DFT results

According to LDA, Cs₂LiAlCl₆ (Fm-3m, #225) has an absorption length at 30.4 nm (TDDFT) of 170.1 nm, an absorption length at 58.4 nm (TDDFT) of 9.5 nm, a TDDFT reflectance at 30.4 nm of 0.43 %, a TDDFT reflectance at 58.4 nm of 14.8 % and an optical penetration depth at 30.4 nm divided by that at 58.4 nm of 18.0.

According to r2SCAN, Sc₃CuAl₃Ge₂ (P-62m, #189) has a formation enthalpy of -0.68 eV atom⁻¹.

At the r²SCAN+rVV10 level, Ba10N5Br4Cl (R-3m) shows a calculated Kane energy EP of the lowest direct interband transition of 0.01 eV.

At the r²SCAN+rVV10 level, Ba₂Ir (Fm-3m, #225) shows a mass density of 7.68 g cm⁻³, an E_coh per atom of 4.19 eV atom⁻¹ and a D(EF) of 0.75 per eV per atom.

According to r²SCAN+D4, LuBiTe3 (R3m) has a net spin moment of 0.00 Bohr magnetons per atom.

At the r2SCAN level, rock salt MgS (element: Mg) shows an average screening contribution to the Mg 2p3/2 shift of 1.53 eV.

At the HSE06 level, ZnBeTe₂ (I-42d, #122) shows a calculated Eg^dir of 2.83 eV.

According to r2SCAN, α-TeO₂ (P4₁2₁2, #92) has a net spin moment of 0.00 Bohr magnetons per atom.